Formula  Space group  Functional  λ$_{ep}$ (r2SCAN, with any SOC correction)
YCuSi2  Cmcm  linear response in r2SCAN  0.26
Ni7InAs2  I4/mmm  linear response in r2SCAN  0.27